[r2SCAN] ordered Ba₀.₅Ca₀.₅MgSi in P-3m1, no. 164: interband ε2 at 0.5 eV = 1.1, interband ε2 at 0.75 eV = 2.5, interband ε2 at 1 eV = 5.4, interband ε2 at 1.25 eV = 7.5, interband ε2 at 1.5 eV = 14, interband ε2 at 2 eV = 19
[r2SCAN+rVV10] CrCsP₂Se₃S₄ in C2, no. 5: calculated min. direct gap = 2.00 eV
[r2SCAN] GaCuPdLa in R3m, no. 160: formation energy per atom = -0.59 eV atom⁻¹
[r2SCAN] Nb6PdSn in Cmmm: shear modulus of elasticity = 59.7 GPa, tensile modulus = 161 GPa, lateral contraction ratio ν = 0.35, D_calc = 9.08 g cm⁻³, incompressibility K = 179 GPa, universal elastic anisotropy (AU) = 0.56
[HSE06] SnMnNa₂Cl₆ in R3, no. 146: calculated electronic band gap = 4.23 eV
[r2SCAN] In₇Ni₄Ca₃ in C2/m, no. 12: width of the hyperbolic region = 0.00 eV, mean interband ε″ (800–2500 nm) = 47
[r2SCAN] Sn₄Cu₃ in R-3m, no. 166: CIE 1976 lightness = 91, CIELAB a* (+ red, − green) = -1, CIELAB b* (+ yellow, − blue) = 3, chroma (C*ab) = 3
[r2SCAN] Zn₄AuCu₁₅ in P4/mmm, no. 123: volume-specific absorption cross-section σ_abs/V of a small sphere in H₂O (400–700 nm) = 29 μm²/μm³, volume-specific absorption cross-section σ_abs/V of a small sphere in H₂O (700–1350 nm) = 0.76 μm²/μm³